Calculations on K₃MoO₄ (space group P1̄) with r2SCAN+U yield a compression modulus of 44 GPa.
With DFT-PBEsol, we obtain for Mg₆BeB₂ (space group P31m) a compression modulus of 53 GPa.
With DFT-r2SCAN, we obtain for MgZnO₂ (space group P6̄m2) a compression modulus of 149 GPa.
With DFT-r2SCAN, we obtain for IrP2 (space group P21/c) a compression modulus of 208 GPa.
Calculations on SrCaCo₂N₂ (space group P4/mmm) with DFT-r2SCAN yield a compression modulus of 96 GPa.
Calculations on BaSiI (space group I4̄) with DFT-r2SCAN yield a compression modulus of 14 GPa.
With DFT-PBEsol, we obtain for YThH₄ (space group I4₁/amd) a compression modulus of 92 GPa.
With DFT-r2SCAN, we obtain for Sc2PdGa8 (space group P4/mmm) a compression modulus of 90 GPa.
With DFT-r2SCAN, we obtain for WTe₇O₂₄ (space group P1̄) a compression modulus of 112 GPa.
With DFT-r2SCAN, we obtain for MgBe3B2N2 (space group R3m) a compression modulus of 180 GPa.
With DFT-PBEsol, we obtain for Mg2Zr3H10 (space group R-3m) a compression modulus of 94 GPa.
With r2SCAN+rVV10, we obtain for thorium tellurite (space group P2₁/c) a compression modulus of 54 GPa.
Calculations on Cr(IO3)(SeO3) (space group P3) with r2SCAN+U yield a compression modulus of 50 GPa.
With DFT-r2SCAN, we obtain for Hf₂TiN₂ (space group C2/m) a compression modulus of 218 GPa.
Calculations on Mg₃Rh₄Al (space group R3̄m) with DFT-r2SCAN yield a compression modulus of 148 GPa.